1. Ag4Au(110) slab [I4/mmm, tetragonal], 8.1 Å slab: MS0 (remark: doubtful) near-Fermi-level density of states (DOS, window half-width ≈ 0.2 eV) 0.305 states/eV per atom
2. AlCo3Ti2(100) slab [Cmmm, orthorhombic], 4.1 Å slab: r²SCAN (remark: doubtful) near-Fermi-level density of states (DOS, window half-width ≈ 0.2 eV) 0.798 states/eV per atom, spin polarisation near the Fermi level -17.76 %, maximum site-projected spin moment 1.219 μ_B
3. NiPtCo2(100) slab [I4/mmm, tetragonal], 3.6 Å slab: HSE06 (remark: doubtful: the cells may be in different spin or electronic states, so their differences needn't come from the stated change) near-Fermi-level density of states (DOS, window half-width ≈ 0.2 eV) 0.307 states/eV per atom, spin polarisation near the Fermi level -4.55 %, maximum site-projected spin moment 2.442 μ_B
4. Al3Sc2La, (110) surface slab, thickness ≈ 12 Å, indices referred to the ordered cell, Zn substituted for the outermost Al: HSE06 near-Fermi-level density of states (DOS, window half-width ≈ 0.2 eV) 0.555 states/eV per atom
5. PtHfSi2(010) slab [Pmn21, orthorhombic], 11.4 Å slab: PBEsol (remark: doubtful) near-Fermi-level density of states (DOS, window half-width ≈ 0.2 eV) 0.369 states/eV per atom
6. WTa4, (100) surface slab, parent-cubic {210} orientation, thickness of about 7 Å, with replacement of the outermost tantalum by molybdenum: HSE06 near-Fermi-level density of states (DOS, window half-width ≈ 0.2 eV) 0.640 states/eV per atom
7. PtSn2NbS8 [P2/m, monoclinic], two-dimensional (2D) nanosheet, 2 monolayers: rev-vdW-DF2 (remark: doubtful) near-Fermi-level density of states (DOS, window half-width ≈ 0.2 eV) 0.321 states/eV per atom
8. Al3Cu4Ir3(100) slab [P2/m, monoclinic], 22.5 Å slab: SOGGA (remark: doubtful: the cells may differ in a second way, such as a distortion that only some of them made, so their differences needn't come from the stated change) near-Fermi-level density of states (DOS, window half-width ≈ 0.2 eV) 0.457 states/eV per atom